Simulation summary

When the reaction MoCl5 → MoCl5* (in which the surface's Si-Si bond parts) on Si(100)-(2×1):NH2,H (one pair per dimer, NH2 confined to one side of the dimer row) (1.18 nm² cell, gas at 10 Pa) is calculated with transition-state theory on optB88-vdW//r²SCAN+rVV10 (remark: r2SCAN+rVV10 missed its lab check on sticking probabilities; includes a rearrangement of the surface; other bonds change too; the adsorbed molecule has a nearly broken bond; the product can fall back, so it assumes a further step that takes 1 s; with estimated vibrations), the log10 of the net turnover frequency in s⁻¹ at 150 °C, neglecting competing reactions is -7.4, the log10 of the net turnover frequency in s⁻¹ at 250 °C, neglecting competing reactions is -6.2, the log10 of the net turnover frequency in s⁻¹ at 350 °C, neglecting competing reactions is -5.8 and the log10 of the net turnover frequency in s⁻¹ at 450 °C, neglecting competing reactions is -6.9. When the reaction Hf(NMe2)4 → Hf(NMe2)3* + NMe2* (Hf(NMe2)4 = tetrakis(dimethylamido)hafnium) at a full inhibitor layer of ethanol (bound by EtOH → C2H5O* + H*; 5.1 per nm²), less one molecule per cell, on bare C54-TiSi2(001) (1.57 nm² cell, gas at 10 Pa) is calculated with transition-state theory on optB88-vdW//r²SCAN+rVV10 (remark: not checked against measurements; a lower path may exist; from a constrained structure, not a true saddle; the product can fall back, so it assumes a further step that takes 1 s; the slab has a lower form; with estimated vibrations), the log10 of the net turnover frequency in s⁻¹ at 150 °C, neglecting competing reactions is -22.8, the log10 of the net turnover frequency in s⁻¹ at 250 °C, neglecting competing reactions is -22.1 and the log10 of the net turnover frequency in s⁻¹ at 350 °C, neglecting competing reactions is -21.5. When the reaction [C6H4N3]* + Mo(CO)6 → [C6H4N3]Mo(CO)5* + CO at a full inhibitor layer of benzotriazole (bound by benzotriazole → C6H4N3* + ½ H2; 5.0 per nm²), less one molecule per cell, on clean TiN (100) facet (1.78 nm² cell, gas at 10 Pa) is calculated with transition-state theory on r²SCAN+rVV10 (remark: not checked against measurements; from a constrained structure, not a true saddle; the final products' energy is unknown; with estimated vibrations), the log10 of the net turnover frequency in s⁻¹ at 150 °C, neglecting competing reactions is -49.0, the log10 of the net turnover frequency in s⁻¹ at 250 °C, neglecting competing reactions is -40.0 and the log10 of the net turnover frequency in s⁻¹ at 350 °C, neglecting competing reactions is -33.9. We ran transition-state theory on r²SCAN+rVV10 on the reaction [C5H14NSi]* + TiBr4 → Br* + [C5H14NSi]TiBr3* at a full inhibitor layer of (dimethylamino)trimethylsilane (bound by SiMe3(NMe2) → SiC5H14N* + ½ H2; 1.9 per nm²) on clean Ru(0001) surface (1.57 nm² cell, gas at 10 Pa) (remark: not checked against measurements; from a constrained structure, not a true saddle; the adsorbed precursor is ionized, so this holds only at about one per cell; the product can fall back, so it assumes a further step that takes 1 s; the rate leaves out the wait in a deeper state, so may be far too fast; the top may be a constrained point on the way into the layer; with estimated vibrations) and found that its log10 of the net turnover frequency in s⁻¹ at 250 °C, neglecting competing reactions is -3.5, its log10 of the net turnover frequency in s⁻¹ at 400 °C, neglecting competing reactions is -5.7 and its log10 of the net turnover frequency in s⁻¹ at 550 °C, neglecting competing reactions is -7.0. We ran transition-state theory on rev-vdW-DF2//r²SCAN+rVV10 on the reaction O-H* + Mo(NtBu)2(NMe2)2 → O-Mo(NtBu)2(NMe2)* + HNMe2 (Mo(NtBu)2(NMe2)2 = bis(tert-butylimido)bis(dimethylamido)molybdenum) on disordered RuO2 on Ru(0001) with an OH density of 3.8 nm⁻² (ruthenium native-oxide model) (1.57 nm² cell, gas at 10 Pa) (remark: this method missed its lab check on sticking probabilities; a lower path may exist; includes a change of the surface's moments; its electronic state is in doubt; one patch of a glass that a learned potential made) and found that its log10 of the net turnover frequency in s⁻¹ at 150 °C, neglecting competing reactions is 4.1, its log10 of the net turnover frequency in s⁻¹ at 250 °C, neglecting competing reactions is 4.1, its log10 of the net turnover frequency in s⁻¹ at 350 °C, neglecting competing reactions is 4.1 and its log10 of the net turnover frequency in s⁻¹ at 450 °C, neglecting competing reactions is 4.0. We ran transition-state theory on rev-vdW-DF2//r²SCAN+rVV10 on the reaction [C5H7O2]* + WCl5 → Cl* + [C5H7O2]WCl4* at a full inhibitor layer of acetylacetone (enol) (bound by Hacac + OH* → C5H7O2* + H2O; 3.6 per nm²), less one molecule per cell, on amorphous Al2O3 with 7.2 OH/nm² (1.11 nm² cell, gas at 10 Pa) (remark: not checked against measurements; a surface atom is drawn up, over an unknown barrier; from a constrained structure, not a true saddle; includes a rearrangement of the surface; one patch of a glass that a learned potential made; the product can fall back, so it assumes a further step that takes 1 s; the slab has a lower form; with estimated vibrations) and found that its log10 of the net turnover frequency in s⁻¹ at 250 °C, neglecting competing reactions is -2.5, its log10 of the net turnover frequency in s⁻¹ at 400 °C, neglecting competing reactions is -5.1 and its log10 of the net turnover frequency in s⁻¹ at 550 °C, neglecting competing reactions is -6.7. When the reaction MoF6 → MoF4* + F* + F* at a full inhibitor layer of aniline (bound by aniline → C6H6N* + ½ H2; 2.6 per nm²) on bare Mo(110) (1.54 nm² cell, gas at 10 Pa) is calculated with transition-state theory on r²SCAN+rVV10 (remark: not checked against measurements; each molecule is taken to wait as the bound ion; the adsorbed precursor is ionized, so this holds only at about one per cell; the inhibitors move aside, over an unknown barrier; the product can fall back, so it assumes a further step that takes 1 s; with estimated vibrations), the log10 of the net turnover frequency in s⁻¹ at 250 °C, neglecting competing reactions is 3.7, the log10 of the net turnover frequency in s⁻¹ at 400 °C, neglecting competing reactions is 3.1 and the log10 of the net turnover frequency in s⁻¹ at 550 °C, neglecting competing reactions is 2.3. We ran transition-state theory on r²SCAN+rVV10 on the reaction MoO2(acac)2 → C10H13MoO6* + H* (by C-H scission; MoO2(acac)2 = bis(acetylacetonato)dioxomolybdenum) at a full inhibitor layer of bis(dimethylamino)dimethylsilane (bound by SiMe2(NMe2)2 → SiC4H12N* + C2H6N*; 1.3 per nm²), less one molecule per cell, on bare W(110) (1.48 nm² cell, gas at 10 Pa) (remark: not checked against measurements; assumes that the H is carried off; with estimated vibrations) and found that its log10 of the net turnover frequency in s⁻¹ at 150 °C, neglecting competing reactions is 4.2, its log10 of the net turnover frequency in s⁻¹ at 250 °C, neglecting competing reactions is 4.1 and its log10 of the net turnover frequency in s⁻¹ at 350 °C, neglecting competing reactions is 4.1. We ran transition-state theory on rev-vdW-DF2//r²SCAN+rVV10 on the reaction [C4H9S]* + AlH3(NMe3) → H* + [C4H9S]AlH2(NMe3) (AlH3(NMe3) = trihydrido(trimethylamine)aluminium) at a full inhibitor layer of butanethiol (bound by BuSH → C4H9S* + ½ H2; 6.1 per nm²), less one molecule per cell, on clean Cu(111) surface (1.48 nm² cell, gas at 10 Pa) (remark: not checked against measurements; from a constrained structure, not a true saddle; the top may be a constrained point on the way into the layer; with estimated vibrations) and found that its log10 of the net turnover frequency in s⁻¹ at 150 °C, neglecting competing reactions is -2.8, its log10 of the net turnover frequency in s⁻¹ at 250 °C, neglecting competing reactions is -2.3 and its log10 of the net turnover frequency in s⁻¹ at 350 °C, neglecting competing reactions is -2.0. When the reaction RuCpEt(CO)2 → C9H9O2Ru* + H* (by C-H scission; RuCpEt(CO)2 = dicarbonyl(cyclopentadienyl)(ethyl)ruthenium) on wurtzite CoO(0001) with 5.7 bridging OH per nm² (a model of native cobalt oxide) (1.40 nm² cell, gas at 10 Pa) is calculated with transition-state theory on rev-vdW-DF2//r²SCAN+rVV10 (remark: this method missed its lab check on sticking probabilities; a by-product's leaving isn't counted; a lower path may exist; the product can fall back, so it assumes a further step that takes 1 s; this method nearly closes the oxide's gap; with estimated vibrations), the log10 of the net turnover frequency in s⁻¹ at 150 °C, neglecting competing reactions is -10.6, the log10 of the net turnover frequency in s⁻¹ at 250 °C, neglecting competing reactions is -11.5, the log10 of the net turnover frequency in s⁻¹ at 350 °C, neglecting competing reactions is -12.0 and the log10 of the net turnover frequency in s⁻¹ at 450 °C, neglecting competing reactions is -12.4. When the reaction Ru(tmm)(CO)3 → Ru(tmm)(CO)2* + CO* (Ru(tmm)(CO)3 = tricarbonyl(trimethylenemethane)ruthenium) at a full inhibitor layer of pyridine (bound by pyridine → C5H4N* + ½ H2; 4.2 per nm²), less one molecule per cell, on bare Pt(111) (1.67 nm² cell, gas at 10 Pa) is calculated with transition-state theory on optB88-vdW//r²SCAN+rVV10 (remark: not checked against measurements; from a constrained structure, not a true saddle; the inhibitors move aside, over an unknown barrier; the product can fall back, so it assumes a further step that takes 1 s; the top may be a constrained point on the way into the layer; with estimated vibrations), the log10 of the net turnover frequency in s⁻¹ at 150 °C, neglecting competing reactions is -4.2, the log10 of the net turnover frequency in s⁻¹ at 250 °C, neglecting competing reactions is -6.0 and the log10 of the net turnover frequency in s⁻¹ at 350 °C, neglecting competing reactions is -7.2. We ran transition-state theory on optB88-vdW//r²SCAN+rVV10 on the reaction Ru(EtCp)2 → Ru(EtCp)* + EtCp* (Ru(EtCp)2 = bis(ethylcyclopentadienyl)ruthenium) on clean TiC (100) facet (1.21 nm² cell, gas at 10 Pa) (remark: r2SCAN+rVV10 missed its lab check on sticking probabilities; a structure isn't fully relaxed; crowded by its periodic images; with estimated vibrations) and found that its log10 of the net turnover frequency in s⁻¹ at 150 °C, neglecting competing reactions is -12.9, its log10 of the net turnover frequency in s⁻¹ at 250 °C, neglecting competing reactions is -10.7, its log10 of the net turnover frequency in s⁻¹ at 350 °C, neglecting competing reactions is -9.1 and its log10 of the net turnover frequency in s⁻¹ at 450 °C, neglecting competing reactions is -8.2.